crystal, case, theory, remark, +1/0 CTL referenced to the 4H-SiC VBM [eV], 0/-1 CTL referenced to the 4H-SiC VBM [eV]
a Si dangling bond (backed by three C) near the interface of nitrided SiO2 on the polar faces of 4H-SiC, "0.7 Å into the 4H-SiC from interface 1, the Si face, (0001), of 4H-SiC against nitrided SiO2", HISS, one site in one model; the same calculation in HSE06 failed its lab check, 1.82, 3.31